amorphous In-Ga oxide (In:Ga = 2:1), H atom (neighbours Ga at 1.65 Å (which has 3 O), In at 2.11 Å (5 O); nearest O at 2.69 and 2.76 Å) at an O vacancy holding one H (charge +1; as H on metal; the missing O was bonded to 2 In and 1 Ga; nearest metals Ga at 1.9 Å, In at 2.1 Å, In at 2.7 Å, In at 3.3 Å and In at 3.5 Å) by HSE06 on r2SCAN geometries (remark: such values missed their lab check, which had only other elements; a learned potential made the glass) -> quadrupolar coupling C_Q(²H) 0.067 MHz, EFG tensor asymmetry 0.18